BaCoFO4P (No. 19) by Boltzmann equation in r2SCAN+U → proportion of κ_lat due to intermode phonon tunnelling at 300 K (Boltzmann transport, r²SCAN+U) 21.01 %, mean fractional linewidth ⟨Γ/ω⟩ at T = 300 K from the r2SCAN+U phonon Boltzmann equation 3.32 %